Computed values

| Crystal | Symmetry | Method | Mean interatomic distance between iridium and its 8 nearest neighbouring atoms [Å] | Mean interatomic distance between copper and its 8 nearest neighbouring atoms [Å] |
|---|---|---|---|---|
| monoclinic CuIrPt2Ni4Al8 | C2/m | r2SCAN meta-GGA | 2.550 | 2.533 |